[PBE+U] orthorhombic SrSb2V2O9 in Aea2, no. 41: calculated gap between filled and empty bands at the mesh's k-points, which can be wider than the band gap (0 if under 0.1 eV) = 2.07 eV
[GGA-PBE] orthorhombic Nd2Ni5Pb in Cmcm, no. 63 (remark: 4f levels left out): calculated gap between filled and empty bands at the mesh's k-points, which can be wider than the band gap (0 if under 0.1 eV) = 0.00 eV
[PBE+U] Ba3CaV2O9 in P63/mmc: calculated gap between filled and empty bands at the mesh's k-points, which can be wider than the band gap (0 if under 0.1 eV) = 1.95 eV
[PBE+U] monoclinic BaFe4O6 in C2/m, no. 12: calculated gap between filled and empty bands at the mesh's k-points, which can be wider than the band gap (0 if under 0.1 eV) = 0.14 eV
[r²SCAN] tetragonal LiSrV2F11 in I4/m, no. 87: calculated gap between filled and empty bands at the mesh's k-points, which can be wider than the band gap (0 if under 0.1 eV) = 1.06 eV
[PBE+U] CrMnSb2O6 in R3: calculated gap between filled and empty bands at the mesh's k-points, which can be wider than the band gap (0 if under 0.1 eV) = 0.00 eV
[GGA-PBE] cubic VMn12Fe10B6 in F-43m, no. 216: calculated gap between filled and empty bands at the mesh's k-points, which can be wider than the band gap (0 if under 0.1 eV) = 0.00 eV
[GGA-PBE] Tb6Co2Ga in Immm (remark: 4f levels left out): calculated gap between filled and empty bands at the mesh's k-points, which can be wider than the band gap (0 if under 0.1 eV) = 0.00 eV